According to rMS-RPBEl, tetragonal PdRh2Co (I-4m2, #119) (remark: doubtful: it includes the strain energy of another functional's geometry) has an energy of formation of 0.09 eV/atom. At the DFT (PBEsol) level, orthorhombic Ta3As5 (Cmcm, #63) shows a density of states within about 0.4 eV of the Fermi level of 0.481 states/eV per atom.